Computed values

When ruthenium at the Σ7 (321)[-111] symmetric tilt grain boundary in body-centered cubic molybdenum (1 solute atom per 0.93 nm²) is calculated with r²SCAN (remark: not checked against measurements), the surface binding energy of the solute relative to a substitutional site in bulk Mo, negative for binding, at the most stable site on either fracture surface is -0.88 eV.